ZnF₂ (110), ligand transfer F* + AlCl(CH3)2 → Cl* + AlF(CH3)2, which hands Cl to a top Zn atom (originally bonded to 5 F), 1.65 nm² surface cell by r²SCAN+rVV10 => Cl-Zn distance at the transition state (a bond that the reaction forms) 2.24 Å, Al-F distance at the transition state (a bond that the reaction forms) 1.91 Å, Al-Cl distance at the transition state (a bond that the reaction breaks) 3.26 Å, F-Zn distance at the transition state (a bond that the reaction breaks) 2.18 Å, lower bound on the transition state's imaginary frequency 76 cm-1